{"formula": "wurtzite AlN", "sg": "P63mc", "case": "Li on Al's site next to Zn on Al's site, charge 0, spin 3/2, about Cs symmetry, nucleus: Al with 4 N at 1.87 to 1.89 Å, 1.89 Å from the atom with the most spin, mean of 2 alike, the higher in isotropic coupling's size of 2 such", "xc": "DD-PBE0 on HSE06 geometries", "remark": "the isotropic part lacks core polarization", "²⁷Al Fermi contact coupling A_iso [MHz]": -9.18, "axial part b of the aluminum-27 hyperfine interaction (A∥ = A_iso + 2b) [MHz]": 0.38}
{"formula": "alpha-Al2O3", "sg": "R-3c", "case": "C on O's site next to Si on Al's site, charge +2, spin 1/2, about C1 symmetry, nucleus: Al with 5 O at 1.84 to 1.98 Å and 1 C at 2.09 Å, 2.09 Å from the atom with the most spin", "xc": "DFT-HSE06", "remark": "the isotropic part lacks core polarization", "²⁷Al Fermi contact coupling A_iso [MHz]": 29.7, "axial part b of the aluminum-27 hyperfine interaction (A∥ = A_iso + 2b) [MHz]": 6.21}